Calculated properties

| crystal | system | method | remark | log10 of the reaction probability per collision from the gas (300 °C, if the layer doesn't block it) |
|---|---|---|---|---|
| reaction Cu(hfac)(cod)* → Cu(CF3C(O)CC(CF3)O)(cod)* + H* on Al-terminated θ-CuAl2(001) precovered with 3.8 C2H5 per nm² | 1.83 nm² cell, cod: 1,5-cyclooctadiene, hfac: hexafluoroacetylacetonate | harmonic transition-state theory on rev-vdW-DF2 | this method missed its lab check on clean surfaces' barriers; the surface itself rearranges; the layer rearranges into a higher form than its reference, and a lower one may exist; may be too fast, as any rise to the separated fragments isn't counted | -6.3 |